Computed values

[a calculation of effective masses (r²SCAN on HSE06's structure, without spin-orbit coupling)] AgBe₂AlO₄ [R3̄m]: depth of the highest opposite-spin valence state below the valence band maximum = 0.00 eV